NiGeTeO6 (P42nm, no. 102) | r²SCAN+U | area of the smallest cell commensurate with sapphire(0001) at no more than 2% misfit: 143 Å² | in-plane strain ε at the optimal simple epitaxial match with sapphire(0001): 8.6 %